First-principles data

4H-silicon carbide, (F_C + B_Si) complex, 4H polytype, charge +2, Cs symmetry, local vibrational mode: the highest of 2, mostly of atoms other than the defect's B and F, in a phonon gap
functional: RPBE at r2SCAN's lattice
remark: its lab check passed, but had no case like this
harmonic frequency ω: 699 cm-1